Task: estimate the HSE06-D3(BJ)//r2SCAN+rVV10 result for tricarbonyl(trimethylenemethane)ruthenium adsorbed on a full inhibitor layer of acetic acid (bound by AcOH + OH* → C2H3O2* + H2O; 3.4 per nm²), less one molecule per cell, on amorphous SiO₂ surface bearing 4.1 OH groups per nm² (lateral cell area: 1.45 nm²) (remark: not checked against measurements; one patch of a glass that a learned potential made; the slab has a lower form).
Answer: E_ads of the molecule (negative = bound) -0.65 eV